Simulation summary

crystal  symmetry  measured  theory  remark  result
Li2AgIn  F-43m  -  DFT-LDA  -  elastic tensor component C44 44.94 GPa; ν_H 0.324
BiSbSe3  R3m  -  PET-OMat-S+D3(BJ) (machine-learned potential)  -  elastic tensor component C44 22.00 GPa
fcc Er  -  Er (hcp, P63/mmc): ordered moment 9 μB (for Er, neutron diffraction)  DFT (PBEsol)  -  elastic tensor component C44 24.27 GPa; largest local magnetic moment (spin contribution) 2.337 Bohr magnetons
In4Ga3P5As2  R3m  -  PET-OMAD-S (machine-learned potential)  -  elastic tensor component C44 29.47 GPa; ν_H 0.280; Vickers hardness (empirical model) 5.074 GPa; longitudinal sound velocity v_l (polycrystalline) 4.771 km/s; v_t (polycrystal) 2.638 km/s; Debye temperature from elastic wave velocities 303.8 K
Cs2Sr2Cl3Br3  P-4m2  -  MACE-MPA-0 (machine-learned potential)  -  elastic tensor component C44 5.09 GPa; ν_H 0.297; longitudinal sound velocity v_l (polycrystalline) 3.118 km/s; v_t (polycrystal) 1.674 km/s; Debye temperature from elastic wave velocities 162.1 K
InGaS2  R3m  -  PET-OMAD-S+D3(BJ) (machine-learned potential)  -  elastic tensor component C44 15.85 GPa
fcc Ti  -  -  WC  -  elastic tensor component C44 59.80 GPa
Sc2YN3  P-3m1  -  DFT (PBE)  doubtful  elastic tensor component C44 133.0 GPa; ν_H 0.200; longitudinal sound velocity v_l (polycrystalline) 8.631 km/s; v_t (polycrystal) 5.284 km/s; Debye temperature from elastic wave velocities 746.7 K